{"formula": "amorphous In-Ga-Zn oxide (In:Ga:Zn = 2:3:1)", "case": "O atom (bonded to 1 Ga and 3 Zn; 3.02 Å from the defect) at interstitial H (charge -1; as a hydroxyl; nearest metals Zn at 2.3 Å, Zn at 2.4 Å, Ga at 2.5 Å, Ga at 2.6 Å and Zn at 2.7 Å)", "xc": "HSE06 on r2SCAN geometries", "remark": "such values missed their lab check; a learned potential made the glass; metals trap two of the electrons, and in HSE06 such forms are almost never as stable as charge +1", "oxygen-17 quadrupolar coupling C_Q [MHz]": -2.25}
{"formula": "amorphous In-Ga-Zn oxide (In:Ga:Zn = 3:2:1)", "case": "O atom (bonded to 1 In, 1 Ga and 2 Zn at 1.84 to 2.29 Å), defect-free, quenched sample 5", "xc": "r2SCAN with semicore states", "remark": "such values missed their lab check; a learned potential made the glass", "oxygen-17 quadrupolar coupling C_Q [MHz]": 2.52}
{"formula": "a-In–Ga–Zn–O with cation ratio In:Ga:Zn = 1:4:1", "case": "O atom (bonded to 1 In, 1 Ga and 1 Zn; 3.13 Å from the defect) at an O vacancy holding two H (charge +2; as one H on metal and a hydroxyl; the missing O was bonded to 1 In, 1 Ga and 1 Zn; nearest metals Ga at 2.1 Å, Zn at 2.2 Å, In at 2.7 Å, Ga at 2.8 Å and Zn at 3.1 Å)", "xc": "LAK on r2SCAN geometries", "remark": "such values missed their lab check; a learned potential made the glass", "oxygen-17 quadrupolar coupling C_Q [MHz]": 5.14}
{"formula": "amorphous In-Ga-Zn oxide (In:Ga:Zn = 4:1:1)", "case": "O atom (bonded to 1 In, 1 Ga and 1 Zn; 3.51 Å from the defect) at an O vacancy (charge +2; the missing O was bonded to 2 In and 1 Ga; nearest metals In at 2.5 Å, Ga at 2.6 Å, In at 2.6 Å, In at 3.2 Å and In at 3.5 Å)", "xc": "DFT-r2SCAN", "remark": "such values missed their lab check; a learned potential made the glass", "oxygen-17 quadrupolar coupling C_Q [MHz]": 4.83, "electric field gradient asymmetry parameter": 0.46}